First-principles data

Co0.81Hf0.1Zr0.09 metallic glass / r2SCAN meta-GGA (remark: a learned potential made the glass) / harmonic heat capacity (100 K): 0.203 J/(g K) / harmonic heat capacity (150 K): 0.262 J/(g K) / harmonic heat capacity (200 K): 0.291 J/(g K) / harmonic heat capacity (250 K): 0.306 J/(g K) / harmonic heat capacity (300 K): 0.315 J/(g K) / harmonic heat capacity (400 K): 0.324 J/(g K)
W0.77Zr0.13B0.1 metallic glass / r2SCAN meta-GGA (remark: a learned potential made the glass) / harmonic heat capacity (100 K): 0.105 J/(g K) / harmonic heat capacity (150 K): 0.127 J/(g K) / harmonic heat capacity (200 K): 0.138 J/(g K) / harmonic heat capacity (250 K): 0.145 J/(g K) / harmonic heat capacity (300 K): 0.149 J/(g K) / harmonic heat capacity (400 K): 0.154 J/(g K)
a-Si0.71Sr0.19La0.1O1.76 / r2SCAN+rVV10 (remark: a learned potential made the glass) / harmonic heat capacity (100 K): 0.236 J/(g K) / harmonic heat capacity (150 K): 0.347 J/(g K) / harmonic heat capacity (200 K): 0.436 J/(g K) / harmonic heat capacity (250 K): 0.508 J/(g K) / harmonic heat capacity (300 K): 0.568 J/(g K) / harmonic heat capacity (400 K): 0.657 J/(g K)
a-Si0.73B0.27O1.87 / r2SCAN+rVV10 (remark: a learned potential made the glass; the cells have voids) / harmonic heat capacity (100 K): 0.278 J/(g K) / harmonic heat capacity (150 K): 0.427 J/(g K) / harmonic heat capacity (200 K): 0.555 J/(g K) / harmonic heat capacity (250 K): 0.666 J/(g K) / harmonic heat capacity (300 K): 0.762 J/(g K) / harmonic heat capacity (400 K): 0.912 J/(g K)
a-O-Al-P (16.7 at.% Al and 16.7 at.% P, balance O) / r2SCAN+rVV10 (remark: a learned potential made the glass) / harmonic heat capacity (100 K): 0.267 J/(g K) / harmonic heat capacity (150 K): 0.417 J/(g K) / harmonic heat capacity (200 K): 0.546 J/(g K) / harmonic heat capacity (250 K): 0.653 J/(g K) / harmonic heat capacity (300 K): 0.742 J/(g K) / harmonic heat capacity (400 K): 0.876 J/(g K)
amorphous indium zinc oxide (Zn/(In+Zn) = 0.12) / r2SCAN+rVV10 (remark: a learned potential made the glass) / harmonic heat capacity (100 K): 0.170 J/(g K) / harmonic heat capacity (150 K): 0.245 J/(g K) / harmonic heat capacity (200 K): 0.302 J/(g K) / harmonic heat capacity (250 K): 0.342 J/(g K) / harmonic heat capacity (300 K): 0.370 J/(g K) / harmonic heat capacity (400 K): 0.404 J/(g K)
amorphous zirconium magnesium lanthanum oxynitride (Zr0.57Mg0.29La0.14O0.656N0.656) / r2SCAN+rVV10 (remark: a learned potential made the glass) / harmonic heat capacity (500 K): 0.528 J/(g K) / harmonic heat capacity (600 K): 0.545 J/(g K)
amorphous Sb47Se29Te24 / r2SCAN+rVV10 (remark: a learned potential made the glass) / harmonic heat capacity (100 K): 0.183 J/(g K) / harmonic heat capacity (150 K): 0.204 J/(g K) / harmonic heat capacity (200 K): 0.212 J/(g K) / harmonic heat capacity (250 K): 0.217 J/(g K) / harmonic heat capacity (300 K): 0.219 J/(g K) / harmonic heat capacity (400 K): 0.222 J/(g K)
Ni0.5Ti0.28B0.22 metallic glass / r2SCAN meta-GGA (remark: a learned potential made the glass) / harmonic heat capacity (500 K): 0.519 J/(g K) / harmonic heat capacity (600 K): 0.528 J/(g K)
a-Ge0.44S0.36Sb0.2 / r2SCAN+rVV10 (remark: a learned potential made the glass) / harmonic heat capacity (100 K): 0.229 J/(g K) / harmonic heat capacity (150 K): 0.285 J/(g K) / harmonic heat capacity (200 K): 0.314 J/(g K) / harmonic heat capacity (250 K): 0.331 J/(g K) / harmonic heat capacity (300 K): 0.341 J/(g K) / harmonic heat capacity (400 K): 0.352 J/(g K)
amorphous Si69Ba31 oxynitride with 50% N / r2SCAN+rVV10 (remark: a learned potential made the glass) / harmonic heat capacity (100 K): 0.189 J/(g K) / harmonic heat capacity (150 K): 0.276 J/(g K) / harmonic heat capacity (200 K): 0.349 J/(g K) / harmonic heat capacity (250 K): 0.410 J/(g K) / harmonic heat capacity (300 K): 0.460 J/(g K) / harmonic heat capacity (400 K): 0.535 J/(g K)
a-Si0.79B0.21O1.9 / r2SCAN+rVV10 (remark: a learned potential made the glass; the cells have voids) / harmonic heat capacity (500 K): 1.01 J/(g K) / harmonic heat capacity (600 K): 1.08 J/(g K)
amorphous La30Zr29Al24Hf17 oxide / r2SCAN+rVV10 (remark: a learned potential made the glass) / harmonic heat capacity (100 K): 0.163 J/(g K) / harmonic heat capacity (150 K): 0.245 J/(g K) / harmonic heat capacity (200 K): 0.308 J/(g K) / harmonic heat capacity (250 K): 0.356 J/(g K) / harmonic heat capacity (300 K): 0.390 J/(g K) / harmonic heat capacity (400 K): 0.434 J/(g K)
Fe-B-Ni metallic glass (25 at.% B and 25 at.% Ni, balance Fe) / r2SCAN meta-GGA (remark: a learned potential made the glass) / harmonic heat capacity (100 K): 0.233 J/(g K) / harmonic heat capacity (150 K): 0.334 J/(g K) / harmonic heat capacity (200 K): 0.397 J/(g K) / harmonic heat capacity (250 K): 0.438 J/(g K) / harmonic heat capacity (300 K): 0.465 J/(g K) / harmonic heat capacity (400 K): 0.498 J/(g K)
amorphous C78H22 at 1.854 g/cm³ / r2SCAN+rVV10 (remark: a learned potential made the glass) / harmonic heat capacity (500 K): 1.45 J/(g K) / harmonic heat capacity (600 K): 1.65 J/(g K)
a-B0.7P0.3O1.8 / r2SCAN+rVV10 (remark: a learned potential made the glass) / harmonic heat capacity (100 K): 0.282 J/(g K) / harmonic heat capacity (150 K): 0.433 J/(g K) / harmonic heat capacity (200 K): 0.573 J/(g K) / harmonic heat capacity (250 K): 0.697 J/(g K) / harmonic heat capacity (300 K): 0.805 J/(g K) / harmonic heat capacity (400 K): 0.981 J/(g K)
amorphous W80Ni20 / r2SCAN meta-GGA (remark: a learned potential made the glass; some cells are partly ordered) / harmonic heat capacity (500 K): 0.154 J/(g K) / harmonic heat capacity (600 K): 0.155 J/(g K)
a-Te-As-Ge (40 at.% As and 10 at.% Ge, balance Te) / r2SCAN+rVV10 (remark: a learned potential made the glass) / harmonic heat capacity (500 K): 0.243 J/(g K) / harmonic heat capacity (600 K): 0.244 J/(g K)
a-Ti0.73Hf0.27Ox / r2SCAN+rVV10 (remark: a learned potential made the glass) / harmonic heat capacity (500 K): 0.571 J/(g K) / harmonic heat capacity (600 K): 0.592 J/(g K)
amorphous silicon oxynitride (SiO0.332N1.112) / r2SCAN+rVV10 (remark: a learned potential made the glass) / harmonic heat capacity (100 K): 0.169 J/(g K) / harmonic heat capacity (150 K): 0.320 J/(g K) / harmonic heat capacity (200 K): 0.460 J/(g K) / harmonic heat capacity (250 K): 0.585 J/(g K) / harmonic heat capacity (300 K): 0.690 J/(g K) / harmonic heat capacity (400 K): 0.850 J/(g K)
a-Te0.55Sb0.37Se0.08 / r2SCAN+rVV10 (remark: a learned potential made the glass) / harmonic heat capacity (100 K): 0.173 J/(g K) / harmonic heat capacity (150 K): 0.189 J/(g K) / harmonic heat capacity (200 K): 0.196 J/(g K) / harmonic heat capacity (250 K): 0.199 J/(g K) / harmonic heat capacity (300 K): 0.201 J/(g K) / harmonic heat capacity (400 K): 0.203 J/(g K)
a-Ta0.5Ti0.22Ge0.2Nb0.08O2.29 / r2SCAN+rVV10 (remark: a learned potential made the glass) / harmonic heat capacity (500 K): 0.448 J/(g K) / harmonic heat capacity (600 K): 0.465 J/(g K)
amorphous zinc indium oxide (In/(Zn+In) = 0.24) / r2SCAN+rVV10 (remark: a learned potential made the glass) / harmonic heat capacity (100 K): 0.213 J/(g K) / harmonic heat capacity (150 K): 0.302 J/(g K) / harmonic heat capacity (200 K): 0.368 J/(g K) / harmonic heat capacity (250 K): 0.416 J/(g K) / harmonic heat capacity (300 K): 0.449 J/(g K) / harmonic heat capacity (400 K): 0.489 J/(g K)
a-Lu0.37Hf0.34Ti0.29O1.81 / r2SCAN+rVV10 (remark: a learned potential made the glass) / harmonic heat capacity (100 K): 0.136 J/(g K) / harmonic heat capacity (150 K): 0.201 J/(g K) / harmonic heat capacity (200 K): 0.252 J/(g K) / harmonic heat capacity (250 K): 0.290 J/(g K) / harmonic heat capacity (300 K): 0.318 J/(g K) / harmonic heat capacity (400 K): 0.353 J/(g K)